Simulation summary

formula, symmetry, case, functional, result
Si7Ge, Cm, -, DFT (PBE), lattice parameter a 14.44 Å; b 3.875 Å; c-axis length 6.711 Å
ordered Ge0.5Si2.5N4, "R-3m, #166", "sulfur replacing nitrogen (S_N) (next to 4 Si), site fraction 1/16", DFT (PBEsol), lattice parameter a 5.615 Å; c-axis length 13.86 Å; average bond length at the dopant site (4 nearest neighbors) 2.194 Å; change in average atomic volume 5.131 %